First-principles data

| formula | case | functional | remark | distance from the attacked Ti to the leaving O [Å] | distance from the attacked Ti to the molecule's attacking H [Å] | distance from the molecule's attacking H to the transferred H [Å] | distance from the leaving O to the transferred H [Å] |
|---|---|---|---|---|---|---|---|
| amorphous-phase SrTiO3 | reaction Ti-O + H2 → Ti-H + H-O of one molecule with one Ti-O bond, at one 1.84 Å bond picked for a low product, with the attacked Ti bonded to 5 O, and the leaving O to 1 Ti and 4 Sr at angles of 89°, 95°, 105° and 159° to the bond, with the molecule beside it, before it reacts | r2SCAN+rVV10 | a learned potential made the glass; other bonds change too | 1.87 | 2.41 | 0.77 | 2.80 |